Simulation summary

PBE0-D3(BJ)//ωB97X-D3(BJ) gives the gas-phase ion-pair dissociation e⁻ + SrI₂ → SrI⁺ + I⁻ + e⁻ (remark: not checked against measurements) a 0 K thermochemical limit for the reaction of 6.25 eV.
rev-vdW-DF2//r²SCAN+rVV10 predicts that the reaction Mo(CO)6 → Mo(CO)5* + CO at a full inhibitor layer of aniline (bound by aniline + OH* → C6H6N* + H2O; 4.5 per nm²) on a-Al₂O₃ slab with 7.2 surface OH per nm² (cell footprint 1.11 nm²) (remark: not checked against measurements; from a constrained structure, not a true saddle; one patch of a glass that a learned potential made; the slab has a lower form) has a transition-state level, with the zero of energy at the separated reactants of 7.54 eV and a surface reaction barrier starting from the adsorbed state of 7.82 eV.
LAK predicts that H interstitial in a TiN(001)/amorphous SiO₂/TiN(001) stack containing 1.7 additional O per nm² (embedded 3.2 Å in the electrode at interface 1, 8.6×10¹³ cm⁻²) (remark: one site in one model; only its sign was checked against measurements) has a ΔSBH for electrons (positive = increase in effective work function) of 0.00 eV.
transition-state theory on HSE06-D3(BJ)//r²SCAN+rVV10 predicts that the etch step (*Si)2(*SiF)SiF + NH3(g) → (*Si)2(*SiF)Si(NH2) + HF(g) (NH3 replacing F) on F/Si(100)-(2×1) with F-Si-Si-F dimers (computational cell spanning 1.18 nm² in the surface plane) (remark: r2SCAN+rVV10 missed its lab check on barriers; the products lie above the transition state) has a common logarithm of the rate in s⁻¹ per empty site for crossing the barrier from the gas at 1 Torr and 25 °C of -1.7, a common logarithm of the rate in s⁻¹ per empty site for crossing the barrier from the gas at 1 Torr and 250 °C of 0.0, a common logarithm of the rate in s⁻¹ per empty site for crossing the barrier from the gas at 1 Torr and 600 °C of 1.0, a common logarithm of the rate coefficient in s⁻¹ for crossing the barrier from the adsorbed state at 25 °C of 0.3, a common logarithm of the rate coefficient in s⁻¹ for crossing the barrier from the adsorbed state at 250 °C of 5.2 and a common logarithm of the rate coefficient in s⁻¹ for crossing the barrier from the adsorbed state at 600 °C of 7.8.